DFT results

beta-NaS, neutral sodium-site vacancy (site 2 of 2), 32-atom simulation cell, Na-rich chemical potentials / PBE+D3(BJ) (remark: doubtful: it includes the strain energy of another functional's geometry) / formation enthalpy 2.56 eV